crystal; space group; functional; remark; E_f [eV/atom]
MgIn2Se4; R-3m; LDA; doubtful: it includes the strain energy of another functional's geometry; -0.75